Formula  Space group  Method  Remark  Mixing energy relative to Mg$_{3}$ZnO$_{4}$ and Ge$_{3}$ZnO$_{4}$ in the Cmmm structure [meV/atom]
MgGe$_{2}$ZnO$_{4}$  Cmmm  MACE-MPA-0 (machine-learned potential)  doubtful: the cell and its end members may not have kept one structure  93.52